SrTiO3 (Pm-3m), cubic perovskite structure, in shear on (001) along [110], other stresses relaxed | r²SCAN (remark: in r2SCAN the structure is unstable, or nearly so, even before it's strained; on a k-mesh that may miss the band edges) | theoretical band gap (at 17.5% shear strain) 1.56 eV | theoretical band gap (at 21% shear strain) 1.35 eV | theoretical band gap (at 24.5% shear strain) 1.11 eV | theoretical band gap (at 28% shear strain) 0.89 eV | theoretical band gap (at 31.5% shear strain) 0.70 eV | theoretical band gap (at 35% shear strain) 0.56 eV
TiO2 (P42/mnm), cleavage on the (110) plane, rutile-type structure, cut between atomic planes 0.71 Å apart, with O outermost on both sides | r²SCAN (remark: on a k-mesh that may miss the band edges) | theoretical band gap (at a rigid opening of 1.4 Å) 1.72 eV | theoretical band gap (at a rigid opening of 1.9 Å) 1.60 eV | theoretical band gap (at a rigid opening of 2.6 Å) 1.54 eV | theoretical band gap (at a rigid opening of 3.6 Å) 1.52 eV
aluminum nitride (P63mc), ordered Be-for-Al substitution (1 per 8 Al sites), B4 parent lattice, cell formula Al7BeN8, cell symmetry P3m1, total charge 0, tensile axis [0001], uniaxial stress conditions | HSE06 on r²SCAN geometries (remark: on a coarse k-mesh that may miss the band edges) | band gap (from the highest filled to the lowest empty level, so zero if the guest adds carriers, at r2SCAN's highest stress) 0.00 eV
magnesium oxide (Fm-3m), fully relaxed (110)[1-10] shear deformation | HSE06 on r²SCAN geometries (remark: past the first instability in r2SCAN; on a coarse k-mesh that may miss the band edges) | band gap (at r2SCAN's highest stress) 5.23 eV
gallium phosphide (F-43m), mode I cleavage on (110), separated between two adjacent mixed Ga–P layers, originally 1.93 Å apart | r²SCAN (remark: on a k-mesh that may miss the band edges) | theoretical band gap (at a rigid opening of 1.4 Å) 1.08 eV | theoretical band gap (at a rigid opening of 1.9 Å) 0.88 eV | theoretical band gap (at a rigid opening of 2.6 Å) 0.80 eV | theoretical band gap (at a rigid opening of 3.6 Å) 0.79 eV
free-standing monolayer 2H-MoS2 | rev-vdW-DF2 | theoretical band gap 1.73 eV
CdTe (F-43m), cleavage on the (110) plane, cut between atomic planes 2.32 Å apart, with Cd and Te outermost on both sides | r²SCAN (remark: on a k-mesh that may miss the band edges) | theoretical band gap (at a rigid opening of 0.15 Å) 1.13 eV | theoretical band gap (at a rigid opening of 0.3 Å) 1.10 eV | theoretical band gap (at a rigid opening of 0.45 Å) 1.07 eV | theoretical band gap (at a rigid opening of 0.6 Å) 1.05 eV | theoretical band gap (at a rigid opening of 0.8 Å) 1.02 eV | theoretical band gap (at a rigid opening of 1.05 Å) 1.00 eV
silicon (Fd-3m), ordered Bi-for-Si substitution (1 per 16 Si sites), F-43m Si15Bi cell, zero net charge, (111)[11-2] shear deformation with all other strains free to relax | r²SCAN (remark: on a k-mesh that may miss the band edges) | theoretical band gap (from the highest filled to the lowest empty level, so zero if the guest adds carriers, at 0% shear strain) 0.00 eV | theoretical band gap (from the highest filled to the lowest empty level, so zero if the guest adds carriers, at 1.4% shear strain) 0.00 eV | theoretical band gap (from the highest filled to the lowest empty level, so zero if the guest adds carriers, at 3.5% shear strain) 0.00 eV | theoretical band gap (from the highest filled to the lowest empty level, so zero if the guest adds carriers, at 7% shear strain) 0.00 eV | theoretical band gap (from the highest filled to the lowest empty level, so zero if the guest adds carriers, at 10.5% shear strain) 0.00 eV | theoretical band gap (from the highest filled to the lowest empty level, so zero if the guest adds carriers, at 14% shear strain) 0.00 eV
Σ13 (320)[001] symmetric tilt grain boundary in diamond-cubic C | HSE06 (remark: from thin grains and few k-points, so it can be tenths of an eV off) | theoretical band gap 4.79 eV | highest occupied level relative to the bulk valence band maximum -0.09 eV | lowest empty level relative to the bulk conduction band minimum -0.66 eV
Σ7 (111) twist grain boundary in diamond-cubic Ge | HSE06 (remark: from thin grains and few k-points, so it can be tenths of an eV off; may depend on the cell's size) | theoretical band gap 0.66 eV | highest occupied level relative to the bulk valence band maximum -0.03 eV | lowest empty level relative to the bulk conduction band minimum -0.09 eV
(411) twin boundary in rutile SnO2 | r²SCAN (remark: from thin grains and few k-points, so it can be tenths of an eV off; the two grains' band edges are offset, which narrows the gap; a lower structure may exist) | theoretical band gap 1.11 eV
InP (F-43m), in shear on (110) along [1-10], other stresses relaxed | r²SCAN (remark: on a coarse k-mesh that may miss the band edges) | band gap (at r2SCAN's highest stress) 0.00 eV
boron arsenide (F-43m), fully relaxed (111)[11-2] shear deformation | r²SCAN (remark: on a k-mesh that may miss the band edges) | theoretical band gap (at 38.5% shear strain) 0.00 eV | theoretical band gap (at 42% shear strain) 0.00 eV | theoretical band gap (at 45.5% shear strain) 0.00 eV | theoretical band gap (at 49% shear strain) 0.00 eV
(111) twin boundary in the monoclinic phase of HfO2 | HSE06 (remark: from thin grains and few k-points, so it can be tenths of an eV off; the two grains' band edges are offset, which narrows the gap) | theoretical band gap 5.39 eV | highest occupied level relative to the bulk valence band maximum 0.21 eV | lowest empty level relative to the bulk conduction band minimum 0.13 eV
silica (P3121), low-quartz structure, compression ∥ [10-10], zero lateral and shear stresses | r²SCAN (remark: on a k-mesh that may miss the band edges) | theoretical band gap (at 0% compressive strain) 6.62 eV | theoretical band gap (at 0.8% compressive strain) 6.64 eV | theoretical band gap (at 2% compressive strain) 6.66 eV | theoretical band gap (at 4% compressive strain) 6.67 eV | theoretical band gap (at 6% compressive strain) 6.68 eV | theoretical band gap (at 8% compressive strain) 6.68 eV
silicon carbide (F-43m), [111] tensile deformation with full transverse and shear relaxation | HSE06 on r²SCAN geometries (remark: on a coarse k-mesh that may miss the band edges) | band gap (at r2SCAN's highest stress) 2.31 eV
free-standing monolayer WSe2 (2H) under 2% biaxial compression | dielectric-dependent range-separated hybrid r²SCAN | theoretical band gap 2.67 eV
BN (P63/mmc), cleavage on the (0001) plane, layered hexagonal structure, cut between atomic planes 3.26 Å apart, with B and N outermost on both sides | r²SCAN+rVV10 (remark: on a k-mesh that may miss the band edges) | theoretical band gap (at a rigid opening of 0.15 Å) 4.85 eV | theoretical band gap (at a rigid opening of 0.3 Å) 4.86 eV | theoretical band gap (at a rigid opening of 0.45 Å) 4.86 eV | theoretical band gap (at a rigid opening of 0.55 Å) 4.87 eV | theoretical band gap (at a rigid opening of 0.6 Å) 4.87 eV | theoretical band gap (at a rigid opening of 0.8 Å) 4.87 eV
GaAs (F-43m), under a constant hydrostatic tension of 2 GPa, in shear on (111) along [11-2], other stresses relaxed, stress and strain counted from the hydrostatic state | r²SCAN (remark: on a k-mesh that may miss the band edges) | theoretical band gap (at 0% shear strain) 0.67 eV | theoretical band gap (at 1.4% shear strain) 0.63 eV | theoretical band gap (at 3.5% shear strain) 0.56 eV | theoretical band gap (at 7% shear strain) 0.45 eV | theoretical band gap (at 10.5% shear strain) 0.36 eV | theoretical band gap (at 14% shear strain) 0.32 eV
alumina (R-3c), mode I cleavage on (11-20), corundum phase, O termination on both faces, interlayer spacing 0.54 Å at the cleavage plane | r²SCAN (remark: on a k-mesh that may miss the band edges) | theoretical band gap (at a rigid opening of 1.4 Å) 3.14 eV | theoretical band gap (at a rigid opening of 1.9 Å) 2.66 eV | theoretical band gap (at a rigid opening of 2.6 Å) 2.44 eV | theoretical band gap (at a rigid opening of 3.6 Å) 2.42 eV
PtSi (Pnma), free-standing 0.62 nm diameter [001] nanowire, 12 atoms per repeat, as Pt6Si6 | PBEsol + non-self-consistent spin-orbit coupling on rescaled r²SCAN geometries (remark: partly reconstructed from the ideal cut) | theoretical band gap 0.15 eV; vs lab value: undoped PtSi (B31, Pnma): band gap 0 eV (a metal, no gap)
free-standing monolayer 1T-ZrS2 | HSE06 | theoretical band gap 2.05 eV
gallium nitride (P63mc), wurtzite phase, under pure shear stress on the (10-10) plane in the [-12-10] direction | r²SCAN (remark: on a coarse k-mesh that may miss the band edges) | band gap (at r2SCAN's highest stress) 1.52 eV
aluminum arsenide (F-43m), [110] tensile deformation with full transverse and shear relaxation | r²SCAN (remark: on a k-mesh that may miss the band edges) | theoretical band gap (at 0% tensile strain) 1.81 eV | theoretical band gap (at 1% tensile strain) 1.74 eV | theoretical band gap (at 2.5% tensile strain) 1.63 eV | theoretical band gap (at 5% tensile strain) 1.41 eV | theoretical band gap (at 7.5% tensile strain) 1.17 eV | theoretical band gap (at 10% tensile strain) 0.94 eV
silicon nitride (P63/m), mode I cleavage on (11-20), β-Si3N4 structure, cleaved with one atomic layer's atoms divided between the two surfaces, both N-terminated | r²SCAN (remark: this cut was chosen for its relaxed work, and a flat one may break fewer bonds; on a k-mesh that may miss the band edges) | theoretical band gap (at a rigid opening of 0.15 Å) 4.90 eV | theoretical band gap (at a rigid opening of 0.3 Å) 4.55 eV | theoretical band gap (at a rigid opening of 0.45 Å) 3.88 eV | theoretical band gap (at a rigid opening of 0.6 Å) 3.11 eV | theoretical band gap (at a rigid opening of 0.8 Å) 2.13 eV | theoretical band gap (at a rigid opening of 1.05 Å) 1.11 eV
free-standing monolayer GaS | G0W0 from r²SCAN | theoretical band gap 4.25 eV
free-standing monolayer arsenene (buckled honeycomb) | HSE06 | theoretical band gap 2.27 eV
calcium fluoride (Fm-3m), fluorite phase, (001)[110] shear deformation with the remaining strain components free to relax | HSE06 on r²SCAN geometries (remark: past the first instability in r2SCAN; on a coarse k-mesh that may miss the band edges) | band gap (at r2SCAN's highest stress) 9.28 eV
lithium tantalate (R3c), LiNbO3-type crystal, 1D strain normal to (10-10), transverse cell dimensions held constant | HSE06 on r²SCAN geometries (remark: on a coarse k-mesh that may miss the band edges) | band gap (at r2SCAN's highest stress) 4.88 eV
sodium chloride (Fm-3m), mode I cleavage on (110), separated between two adjacent mixed Na–Cl layers, originally 1.98 Å apart | r²SCAN (remark: on a k-mesh that may miss the band edges) | theoretical band gap (at a rigid opening of 1.05 Å) 5.28 eV | theoretical band gap (at a rigid opening of 1.4 Å) 5.07 eV | theoretical band gap (at a rigid opening of 1.9 Å) 4.85 eV | theoretical band gap (at a rigid opening of 2.6 Å) 4.70 eV | theoretical band gap (at a rigid opening of 3.6 Å) 4.70 eV